{"compound": "LaReSi", "space_group": "P4/nmm", "system": "no spin", "method": "GGA-PBE", "volume per atom [Å^3/atom]": 21.6}
{"compound": "monoclinic Ca3 Mg1 O4", "space_group": "C2/m, monoclinic", "system": "NM calculation", "method": "r²SCAN+U", "volume per atom [Å^3/atom]": 12.8}
{"compound": "orthorhombic Ba1 Cd1 O4 Th1", "space_group": "Cmc2_1, orthorhombic", "method": "r²SCAN", "volume per atom [Å^3/atom]": 16.9}
{"compound": "cubic Au4 Pb1 Rb1", "space_group": "F-43m, cubic", "method": "r²SCAN", "volume per atom [Å^3/atom]": 22.6}
{"compound": "LaGeI", "space_group": "P-3m1", "method": "r²SCAN+rVV10", "volume per atom [Å^3/atom]": 32.4}
{"compound": "orthorhombic KCdCl3 (potassium cadmium trichloride)", "space_group": "Pnma, orthorhombic", "method": "r²SCAN", "volume per atom [Å^3/atom]": 25.9}
{"compound": "SrPbAu4S4", "space_group": "C2", "method": "optB86b-vdW", "volume per atom [Å^3/atom]": 24.0}
{"compound": "Na2FeBO4", "space_group": "Pc", "method": "r²SCAN+U", "volume per atom [Å^3/atom]": 11.1}